DFT results

PBEsol gives AlGaInSb$_3$ (space group Imm2, No. 44) (+1% strain applied along the [001] axis) an a of 4.420 Å, a cell parameter along the b axis of 4.427 Å, a lattice constant c of 18.89 Å, a ρ$_{calc}$ of 5.184 g cm⁻³, a mean nearest-neighbour distance of 2.692 Å and a minimum first-shell coordination distance d$_{min}$ of Ga of 2.666 Å.